formula & space group & theory & electronic permittivity by r2SCAN \\
\hline
rhombohedral LaWN$_{3}$ & - & r2SCAN meta-GGA & 11.76 \\
Mg$_{2}$ZnSe$_{2}$S & Cc & r2SCAN meta-GGA & 4.65 \\
MgHg$_{2}$Se$_{2}$S & Cmc2$_{1}$ & r2SCAN meta-GGA & 7.25 \\
MgZn$_{2}$Se$_{3}$ & Cc & r2SCAN meta-GGA & 5.56 \\
Li$_{2}$Ga$_{2}$SiS$_{6}$ & Fdd2 & r2SCAN meta-GGA & 4.59 \\
Sr2MgGe2O7 & P-421m & r2SCAN meta-GGA & 2.91 \\
BaZn2BeO4 & I-42m & r2SCAN meta-GGA & 4.18 \\
Ba$_{3}$Te$_{2}$O$_{9}$ & P6$_{3}$/mmc & r2SCAN meta-GGA & 3.61 \\